DFT results

PBE+D3(BJ) gives MgZnF4 [I41md, tetragonal] (remark: doubtful) a hole effective mass (harmonic mean over directions) of 2.882 m_e.

DFT (PBE) predicts that InAl2SbAs2 [I-4m2, tetragonal] has a hole effective mass (harmonic mean over directions) of 0.114 m_e, a VRH shear modulus G of 31.00 GPa, an E_VRH of 78.17 GPa, a C11 of 102.0 GPa and a C12 of 21.46 GPa.